Cs7RbPb2Cl12 [R32] by GGA-PBE → energy of mixing from Cs4PbCl6 and Rb4PbCl6 in the R-3c structure -3.747 meV/atom